DFT results

Q: What does DFT-PBEsol give for substitutional Ge on the Mn site (Ge_Mn) (site 1 of 2) in rhombohedral CrMn₄Se₈ in R-3m (on 1 of 8 sublattice sites)?
A: The substitution energy is 0.48 eV.